Calculated properties

r2SCAN gives Zr$_4$NiCu$_3$ (space group P4/mmm) a volume of 17.0 A^3/atom.
HSE06 predicts that SrMgCu$_2$Hg$_2$ (space group P-3m1) has a volume of 22.3 A^3/atom.
r2SCAN+SOC gives BaPdCdGa (space group R3m) (-1% uniaxial strain along [0001]) a volume of 26.4 A^3/atom.
r2SCAN gives CdZn$_2$S$_2$Se (space group Cmc2$_1$) a volume of 22.3 A^3/atom.
r2SCAN+SOC predicts that Mo2WH3 (space group Cmcm) has a volume of 8.7 A^3/atom.
r2SCAN predicts that FeCoNiZnN (space group Pmmm) has a volume of 10.6 A^3/atom.
PET-OMat-S (machine-learned potential) gives YFeSi (space group P4/nmm) a volume of 17.7 A^3/atom.
r2SCAN gives In$_3$AlSbAs$_3$ (space group R3m) a volume of 28.7 A^3/atom.